DFT results

When the reaction H* + H* → H2(g) (recombinative desorption) at neighbouring atoms of two dimers in one row (Ge-H and Ge-H) on H-passivated Ge(001)-(2×1) with −3.0% biaxial in-plane strain (surface cell area 2.41 nm²) is calculated with rev-vdW-DF2//r²SCAN+rVV10 (remark: not checked against measurements), the E_rxn to fully separated products is 1.16 eV.